Calculated properties

Compound  Symmetry  Theory  Number of electrons in occupied 5d states per La atom  Number of electrons in occupied 4f states per La atom  Barycentre of the filled part of the La 4f band referenced to the Fermi energy [eV]  Number of electrons in occupied 5d states per Hf atom  Number of electrons in occupied 3d states per Cu atom  Barycentre of the filled part of the Cu 3d band referenced to the Fermi energy [eV]
CuHf2LaP4  Cmcm  r2SCAN meta-GGA  2.0  0.2  -1.87  2.9  9.7  -3.73